First-principles data

Compound & System & Theory & Remark & Result \\
\hline
short-circuited TaN(111)/Hf$_{0.5}$Zr$_{0.5}$O$_{2}$(001)/TaN(111) capacitor with a polar Pca2_1 film and Ta-terminated electrodes & 8 cation planes thick, ordered alloy, rock-salt TaN strained to fit the film, abrupt single-domain model, polarization counted from cubic fluorite, with 1 O added for each outermost cation at its top interface, polarized away from the top interface, at the interface that the polarization points toward & r²SCAN+rVV10 & not checked against measurements & density of atomic contacts across the interface between film-side Hf and electrode-side Ta 15.1 per nm²; minimum distance between Hf in the film and Ta in the electrode 2.87 angstrom; average Hf(film)–Ta(electrode) contact distance 3.36 angstrom \\
reaction MoCl5(g) + 9 SiH2I2(g) → MoSi2(s) + 9/2 SiI4(g) + 5/2 SiCl2(g) + 9 H2(g) & - & optB88-vdW//rev-vdW-DF2 & this method missed its lab check, putting depositions too far uphill & E$_{elec}$(products) − E$_{elec}$(reactants) -1.01 eV; free energy of reaction, ΔG$_{r}$, at 200 °C and a partial pressure of 1 bar for each gas -3.96 eV; free energy of reaction, ΔG$_{r}$, at 300 °C and a partial pressure of 1 bar for each gas -4.50 eV; free energy of reaction, ΔG$_{r}$, at 400 °C and a partial pressure of 1 bar for each gas -5.05 eV \\
corundum (Al$_{2}$O$_{3}$) & N–Hf defect pair (N$_\text{O}$–Hf$_\text{Al}$), lowest-energy structure taken separately for each charge & r²SCAN & the supercell may bias an open shell's anisotropy; not checked against measurements & lowest eigenvalue of the elastic dipole tensor in charge state +1, with the Fermi level at the VBM (positive for lattice expansion) 15.8 eV; middle eigenvalue of the elastic dipole tensor, charge state +1, E$_{F}$ at the valence band maximum (positive for lattice expansion) 18.8 eV; largest elastic dipole eigenvalue at charge +1, Fermi energy at the valence-band maximum (positive if the lattice expands) 23.8 eV \\
reaction Zr(cyclo[CCHCHCHCH])(Cp)* → Zr(Cp)* + cyclo[CCHCHCHCH]* on Al-terminated D023-ZrAl3(110) & - & RPBE//rev-vdW-DF2 & an adsorbate's ring lies on the surface, and has nearly left its metal & transition-state energy relative to the adsorbed reactant 0.78 eV \\
Mn2 cluster on Ag(111) & lowest in energy among the flat-lying isomers & r²SCAN+rVV10 & its magnetic state differs between methods & minimum intra-cluster Mn-Mn bond length 2.77 angstrom; shortest adsorbate–Ag(surface) distance 2.71 angstrom; cluster net charge from Bader analysis 0.92 e; Σm_Hirshfeld over the cluster atoms (spin only) 0.0 Bohr magnetons; cluster–support adhesion energy, E$_{adh}$ (gas-phase cluster fixed in the adsorbed geometry as reference, positive for binding) 3.75 eV \\
clean Cu(111) surface & C atom (in a molecule with no bond to the surface; bonded to 3 H and C; one of 3 alike) of intact adsorbed NEt3, surface coverage 1.14 nm⁻² & r²SCAN+rVV10 & - & bond length d(C-H) 1.09 angstrom; C-C bond distance 1.51 angstrom; height along the surface normal, measured from the adsorbate-free slab's topmost heavy atom 3.5 angstrom \\
B3 AlAs & H–vacancy defect pair (H$_\text{i}$–v$_\text{Al}$), lowest-energy structure taken separately for each charge & r²SCAN & not checked against measurements & V$_{rel}$ (q = -1, E$_{F}$ = VBM) -3.3 Å³; ΔV$_{rel}$ (q = -1, E$_{F}$ = E$_{C}$) -0.1 Å³; lowest (most negative or least positive) strain derivative of the formation energy among defect orientations, (001) biaxial tension, charge state -1, Fermi level at the valence band maximum -9 meV/%; max. slope of formation energy vs. (001) biaxial tensile strain across orientational variants of the defect, q = -1, E$_{F}$ = VBM 29 meV/%; strain derivative of the defect formation energy for uniaxial stress along [110] (tensile strain positive), charge state -1, E$_{F}$ at the VBM, minimum over defect orientations -21 meV/%; maximum strain derivative of the defect formation energy over orientations, uniaxial tension along [110], charge state -1, Fermi level at the VBM 28 meV/% \\
interstitial H in the near-interface region of the HfO$_{2}$/In-terminated InAs(001) system & 6.2 Å into the InAs from interface 1, the upper cation-terminated (001) face of InAs against HfO2, bonded to 1 As at charge +1, bonded to 1 In at charge -1 & TASK & one site in one model; its depth differs with its charge; the same calculation in HSE06 missed its lab check & effective U for charge state 0 -0.80 eV \\